DFT results

- gaseous ZrF4(NCMe), name: (acetonitrile)tetrafluorozirconium: ωB97M-V//ωB97X-D3(BJ) F 2p character of the orbital vacated on vertical ionization 55 %, N 2p character of the orbital vacated on vertical ionization 22 %, C 2p character of the orbital vacated on vertical ionization 18 %, r_rms of the orbital vacated on vertical ionisation 2.5 Å
- gaseous [LiF]2, name: lithium fluoride dimer: ωB97M-V//ωB97X-D3(BJ) F 2p character of the orbital vacated on vertical ionization 99 %, r_rms of the orbital vacated on vertical ionisation 1.5 Å
- gaseous PdF3, name: palladium trifluoride: ωB97M-V//ωB97X-D3(BJ) F 2p character of the orbital vacated on vertical ionization 51 %, Pd 4d character of the orbital vacated on vertical ionization 47 %, r_rms of the orbital vacated on vertical ionisation 1.5 Å
- gaseous VF5, name: vanadium pentafluoride: ωB97M-V//ωB97X-D3(BJ) F 2p character of the orbital vacated on vertical ionization 99 %, r_rms of the orbital vacated on vertical ionisation 1.4 Å
- gaseous CuHF, name: fluorohydridocopper: ωB97M-V//ωB97X-D3(BJ) F 2p character of the orbital vacated on vertical ionization 62 %, Cu 3d character of the orbital vacated on vertical ionization 37 %, r_rms of the orbital vacated on vertical ionisation 1.1 Å
- gaseous Si2F6, name: hexafluorodisilane: ωB97M-V//ωB97X-D3(BJ) F 2p character of the orbital vacated on vertical ionization 51 %, Si 3p character of the orbital vacated on vertical ionization 21 %, Si 3s character of the orbital vacated on vertical ionization 20 %, weight of the vertical-ionisation hole orbital outside the span of the occupied free-atom shells 8 %, r_rms of the orbital vacated on vertical ionisation 1.8 Å
- gaseous CF3CF2CH3, name: 1,1,1,2,2-pentafluoropropane: ωB97M-V//ωB97X-D3(BJ) F 2p character of the orbital vacated on vertical ionization 54 %, C 2p character of the orbital vacated on vertical ionization 36 %, r_rms of the orbital vacated on vertical ionisation 1.7 Å
- gaseous SeF5, name: selenium pentafluoride: ωB97M-V//ωB97X-D3(BJ) F 2p character of the orbital vacated on vertical ionization 58 %, Se 4s character of the orbital vacated on vertical ionization 23 %, Se 4p character of the orbital vacated on vertical ionization 16 %, r_rms of the orbital vacated on vertical ionisation 1.6 Å
- gaseous Ti(CF3)Cl3, name: trichloro(trifluoromethyl)titanium: ωB97M-V//ωB97X-D3(BJ) F 2p character of the orbital vacated on vertical ionization 38 %, Ti 3d character of the orbital vacated on vertical ionization 24 %, C 2p character of the orbital vacated on vertical ionization 20 %, C 2s character of the orbital vacated on vertical ionization 9 %, weight of the vertical-ionisation hole orbital outside the span of the occupied free-atom shells 5 %, r_rms of the orbital vacated on vertical ionisation 1.5 Å